NaNO2 (Imm2), -3.6% biaxial strain in the (100) plane by LDA => E(ε) − E(0) 8.531 meV per atom, average in-plane stress (tensile positive) -3.115 GPa
zinc-blende GaN (F-43m) by PBE0@PBE => computed smallest direct gap 3.387 eV; vs measured: band gap = 3.3 eV (zincblende, 0 K)
tantalum niobium vanadium oxide Ta2NbVO10 (Pm) by PBE => computed electronic band gap 1.53 eV
Ni2Te3O9 (P6_3/m) by PBE+U => a 8.258 angstrom, length of lattice vector c 7.605 angstrom
tetragonal PbTiO3, +2.4% biaxial strain in the (100) plane by HSE06 (remark: doubtful: it includes the strain energy of another functional's geometry) => E(ε) − E(0) 1.769 meV per atom
InCuNiSn (Pmn21), on the lattice of AgCuNiSn by PBE => average nearest-neighbor distance 2.649 angstrom, mean bond length between the In site and its 12 nearest neighbours 2.823 angstrom
L11 PtCu (R-3m) by LDA => density of states N(E) averaged over approximately EF ± 0.2 eV 0.409 states/eV per atom, ⟨vF⟩ 7.626 10⁵ m/s, energy difference ΔE with respect to the P3m1 phase -57.62 meV per atom
titanium tantalum oxide TiTaO4 (P-42_1m), -1.5% biaxial strain in the (001) plane by LDA => density of states N(E) averaged over approximately EF ± 0.4 eV 0.532 states/eV per atom, electron spin polarization in an energy window around EF 48.19 %, maximum local spin moment 0.689 μ_B